Zr3TaPt2Ge4 [Cm] was studied in vdW-DF3-opt2, where its volume equals 17.5 Å³/atom.